First-principles data

MgAgInSe$_{3}$ (space group Cm); DFT-PBEsol; lowest optical phonon at the zone centre (negative if imaginary) 29.88 cm⁻¹
ScInSi$_{2}$O$_{7}$ (space group C2); r²SCAN+rVV10; energy of formation -3.06 eV/atom
La$_{2}$Pt$_{4}$CuSi$_{3}$ (space group C222), ruthenium substituting for platinum (site 1 of 3), 1 in every 12 substituted; BEEF-vdW (remark: doubtful: it includes the strain energy of another functional's geometry); substitution energy 0.29 eV
Ca$_{5}$Hg$_{3}$ (space group Fmmm), indium substituting for mercury (9-fold site), 1 in every 12 substituted; DFT-r2SCAN; lattice constant a 11.40 Å; lattice constant b 11.54 Å; lattice constant c 15.05 Å; mean distance from the doped site to its 9 nearest neighbours 3.229 Å; change in volume per atom 0.646 %
Sc$_{3}$PtC (space group Imma), neutral platinum on the scandium site (15-fold site), 30-atom host supercell; r²SCAN+D3(BJ); density of states within about 0.4 eV of the Fermi level 0.630 states/eV per atom
Cu8Ni4InSn3 (space group I4mm); PET-OMat-S (machine-learned potential); volume 13.9 Å³/atom
CoPtNi$_{2}$Al$_{2}$ (space group P4mm), ruthenium substituting for cobalt, 1 in every 4 substituted; DFT-r2SCAN; substitution energy 0.16 eV
Ti4InSiC2(11-20) (space group P-6m2), t_film = 6.1 Å; DFT-HSE06 (remark: doubtful: it includes the strain energy of another functional's geometry); surface energy 2.44 J/m2
NbMoCoAl$_{9}$ (space group P312), silver substituting for aluminum (site 3 of 4), 1 in every 27 substituted; DFT-r2SCAN; substitution energy 1.28 eV
Ba$_{8}$Au$_{2}$P(100) slab (space group C2/m), 6.6 Å thin film; DFT-HSE06; work function 2.48 eV
Al$_{3}$Ga$_{5}$P$_{4}$As$_{4}$ (space group P$\bar{1}$); DFT-HSE06 (remark: doubtful: this method may have relaxed the cell to another structure than the given one); density of states within about 0.4 eV of the Fermi level 0.146 states/eV per atom
Ba$_{2}$RhNi$_{2}$(10$\bar{1}$0) slab (space group R$\bar{3}$m), 3.7 Å thin film; DFT-r2SCAN (remark: doubtful: a label or description may not fit the structure that was computed); work function 2.32 eV
Sc$_{8}$As$_{3}$SeS$_{4}$ (space group R$\bar{3}$m), phosphorus substituting for arsenic, 1 in every 6 substituted; r²SCAN+SOC; density of states within about 0.4 eV of the Fermi level 0.414 states/eV per atom
Y$_{3}$Rh$_{9}$Sn$_{3}$Si$_{2}$ (space group P$\bar{6}$2m); r²SCAN+D3(BJ); density of states within about 0.4 eV of the Fermi level 0.265 states/eV per atom
YWO$_{4}$(010) slab (space group Cmmm), 3.4 Å thin film; DFT-PBEsol; computed band gap 0.00 eV
ZrPd$_{3}$ (space group Pm$\bar{3}$m), neutral palladium on the zirconium site, 32-atom host supercell; DFT-r2SCAN; mean outward shift of the defect site's first shell of neighbours 0.008 Å; largest shift of a host atom 0.008 Å
L12 Ni$_{3}$Si, beryllium substituting for nickel, 1 in every 24 substituted; DFT-r2SCAN; density of states within about 0.4 eV of the Fermi level 0.449 states/eV per atom
BaMgAuAg(11$\bar{2}$0) slab (space group R3m), 4.7 Å thin film; DFT (LDA) (remark: doubtful); work function 2.92 eV
Y$_{2}$FeC$_{2}$(001) slab (space group C2/m), 11.3 Å thin film; DFT-r2SCAN; net moment 0.16 μB/atom
La2AuGe (space group P4/mmm), neutral Ge vacancy, 32-atom cell; DFT-PBEsol; density of states within about 0.4 eV of the Fermi level 0.874 states/eV per atom
monoclinic HfO$_{2}$ (space group P2$_{1}$/c), rhodium substituting for hafnium, 1 in every 8 substituted; DFT-r2SCAN (remark: doubtful); computed widest gap near the Fermi level 1.609 eV; vs experimental value: undoped HfO2 (monoclinic, P21/c): band gap = 5.8 eV
CeO(110) slab (space group Fm$\bar{3}$m), 12.2 Å thin film; DFT-HSE06; computed band gap 0.00 eV
ZrSnO$_{4}$(100) slab (space group I$\bar{4}$m2), 4.0 Å thin film; HISS+SOC; ionization energy 9.40 eV
2H-NbS$_{2}$, palladium substituting for niobium, 1 in every 8 substituted; SCAN+rVV10 (remark: doubtful: it includes the strain energy of another functional's geometry); substitution energy 3.05 eV